Compound & Symmetry & Case & Method & Remark & E_em for electron capture at q = -2 (vertical, if radiative) [eV] & Vertical electron photoionization energy of the defect in charge state -3 [eV] & Vertical emission energy for radiative hole capture at charge state -3 [eV] & Vertical excitation energy from the VBM to the defect level, initial charge state -2 [eV] \\
\hline
diamond-cubic Ge & Fd-3m & vacancy of Ge next to interstitial H, net spin 1 μB at charge -2 and 0 μB at charge -3 & HSE06 hybrid DFT & less sure for a partly filled level; such energies were too low in their lab check & 0.14 & 0.25 & 0.55 & 0.65 \\